Simulation summary

Crystal & Symmetry & Case & Method & Remark & Result \\
\hline
trigonal scandium sesquioxide & #164 & N substitutional on O (N$_\text{O}$) (6-fold site), 5.56% N-doped & WC & - & net spin moment of the cell 1 μB; largest spin moment on one atom 0.593 μB \\
cubic barium lithium hydride & #221 & neutral vacant H site (Va$_\text{H}$), 40-atom supercell & LDA (VWN) & - & net spin moment of the cell 0.926 μB; largest spin moment on one atom 0.036 μB \\
tetragonal strontium disulfide & #140 & P substitutional on S (P$_\text{S}$), 1/16 substitution & DFT-LDA & doubtful & net spin moment of the cell 0.088 μB; largest spin moment on one atom 0.035 μB \\
ScAlO3 & R3c & Mg substituting for Sc, 1 in 8 & GGA-PBEsol & doubtful & net spin moment of the cell 0.924 μB \\
cubic KNaSe & #216 & Sb substitutional on Se (Sb$_\text{Se}$), 1/8 substitution & r²SCAN+D3(BJ) & - & net spin moment of the cell 1 μB; largest spin moment on one atom 0.450 μB \\
RbC2N3 & Pbcm & neutral N interstitial, 24-atom cell & GGA-PBEsol & - & net spin moment of the cell 1 μB; largest spin moment on one atom 0.233 μB \\
trigonal Cd$_{4}$S$_{3}$Te & #156 & As substitutional on S (As$_\text{S}$) (site 2 of 3), 1/12 substitution & r²SCAN+D3(BJ) & doubtful: the moment doesn't fit the electron count, so bands are partly filled on this k-mesh & net spin moment of the cell 0.501 μB; largest spin moment on one atom 0.060 μB \\
cubic CoAu$_{3}$ & #221 & neutral B interstitial (B$_\text{i}$), 32-atom supercell & GGA-PBEsol & - & net spin moment of the cell 0.000 μB; largest spin moment on one atom 1.770 μB \\
trigonal GaAlNP & #156 & Fe substitutional on Ga (Fe$_\text{Ga}$), 1/9 substitution & DFT-LDA & doubtful: the moment doesn't fit the electron count, so bands are partly filled on this k-mesh & net spin moment of the cell 4.284 μB; largest spin moment on one atom 3.208 μB \\
ZnSnSe2 & Pm & Sb substituting for Sn, 1 in 8 & GGA-PBE & - & net spin moment of the cell 1 μB; largest spin moment on one atom 0.619 μB \\
tetragonal WMoO$_{6}$ & #103 & neutral vacant O site (Va$_\text{O}$) (next to 1 W), 32-atom supercell & PBE+rVV10L & doubtful: the moment doesn't fit the electron count, so bands are partly filled on this k-mesh & net spin moment of the cell 0.666 μB; largest spin moment on one atom 0.226 μB \\
orthorhombic KCoO$_{2}$ & #67 & neutral vacant K site (Va$_\text{K}$), 32-atom supercell & DFT-LDA & doubtful & net spin moment of the cell 0.280 μB; largest spin moment on one atom 2.208 μB \\
InGaAlN3 & P3m1 & Pb substituting for Al (site 1 of 2), 1 in 6 & r²SCAN & doubtful: the moment doesn't fit the electron count, so bands are partly filled on this k-mesh & net spin moment of the cell 0.875 μB; largest spin moment on one atom 0.145 μB \\
trigonal Na$_{2}$LiF$_{3}$ & #164 & neutral vacant Li site (Va$_\text{Li}$), 24-atom supercell & DFT-LDA & - & net spin moment of the cell 1 μB; largest spin moment on one atom 0.109 μB \\
tetragonal stannic fluoride & #139 & Al substitutional on Sn (Al$_\text{Sn}$), 1/5 substitution & r²SCAN+D3(BJ)-ATM & - & net spin moment of the cell 1 μB; largest spin moment on one atom 0.258 μB \\
monoclinic Si$_{4}$N$_{4}$SeO & #8 & neutral interstitial N (N$_\text{i}$), 30-atom supercell & GGA-PBEsol & - & net spin moment of the cell 1 μB \\
Bi2O2S & Fmmm & neutral Bi vacancy, 25-atom cell & GGA-PBEsol & doubtful: the moment doesn't fit the electron count, so bands are partly filled on this k-mesh & net spin moment of the cell 0.572 μB; largest spin moment on one atom 0.090 μB \\
AlN & F-43m & neutral Li interstitial, 32-atom cell & GGA-PBE & doubtful & net spin moment of the cell 0.171 μB; largest spin moment on one atom 0.003 μB \\
orthorhombic HfZrTi$_{2}$Se$_{8}$ & #25 & Nb substitutional on Ti (Nb$_\text{Ti}$) (site 1 of 2), 1/4 substitution & vdW-DF-cx & doubtful & net spin moment of the cell 0.056 μB; largest spin moment on one atom 0.040 μB \\
monoclinic Ga$_{5}$As$_{3}$Sb$_{2}$ & #8 & neutral vacant As site (Va$_\text{As}$) (site 3 of 3), 30-atom supercell & GGA-PBEsol & doubtful & net spin moment of the cell 0.398 μB; largest spin moment on one atom 0.025 μB \\
orthorhombic In$_{3}$Al$_{2}$P$_{5}$ & #44 & neutral vacant Al site (Va$_\text{Al}$), 30-atom supercell & PBE+D3 & doubtful: the moment doesn't fit the electron count, so bands are partly filled on this k-mesh & net spin moment of the cell 1.338 μB; largest spin moment on one atom 0.380 μB \\
orthorhombic carbon & #69 & substitutional O (O$_\text{C}$), 1/48 substitution & rVV10 & doubtful & net spin moment of the cell 0.219 μB; largest spin moment on one atom 0.022 μB \\
orthorhombic LiLa$_{4}$CuO$_{8}$ & #65 & neutral F interstitial (F$_\text{i}$), 28-atom supercell & DFT-LDA & - & net spin moment of the cell 0.999 μB; largest spin moment on one atom 0.144 μB \\
monoclinic sodium ferrite & #12 & Ag substitutional on Na (Ag$_\text{Na}$), 1/8 substitution & GGA-PBE & - & net spin moment of the cell 0.031 μB; largest spin moment on one atom 3.835 μB \\